Computed values

Zn3HgCd2Te6 in #157; WC (remark: doubtful: it includes the strain energy of another functional's geometry); mixing energy relative to CdZnTe2 and HgZnTe2 in the P3m1 structure 0.388 meV/atom